Task: estimate the HSE12 result for Rh3PtAl4 in Pmmm, orthorhombic.
Answer: density of states within about 0.2 eV of the Fermi level 0.161 states/eV per atom

Task: estimate the EAM (force field) result for ZrAg5 in P4/mmm.
Answer: bulk modulus 99 GPa

Q: What does DFT-LDA give for RbAgF2 in R-3m, rhombohedral?
A: The theoretical smallest direct gap is 3.487 eV.

Q: What does AM05 give for B2 NiMn (uniaxially strained by +4.5% along [111])?
A: The density of states within about 0.2 eV of the Fermi level is 0.771 states/eV per atom, the mean Fermi velocity is 3.318 10⁵ m/s, the spin polarisation near the Fermi level is -63.98 %, the largest spin moment on one atom is 3.431 μB, the energy relative to the unstrained cell is 18.38 meV/atom and the uniaxial stress, positive in tension is 10.63 GPa.